Computed values

perovskite BaZrO3 with 2 Al substituting for Zr and 1 O vacancy per 8 formula units, lowest arrangement found, stress-free, space group Amm2, pseudocubic axes a ≤ b ≤ c / PBEsol on r2SCAN+rVV10 geometries (remark: not checked against measurements; its symmetry isn't settled) / mean Al Born charge Z* parallel to a 3.75 e / average Born dynamical charge of Al along b 3.75 e / average Born effective charge of Al along the c axis 2.11 e / mean O Born charge Z* parallel to a -2.79 e / average Born dynamical charge of O along b -2.79 e / average Born effective charge of O along the c axis -2.76 e